When Re₂W₃B₄C₃ (P3m1) is calculated with DFT-r2SCAN, the bulk modulus is 380 GPa.

When the (10-12) surface of hexagonal MnNiGe (P63/mmc) is calculated with DFT-r2SCAN, the work function is 4.35 eV.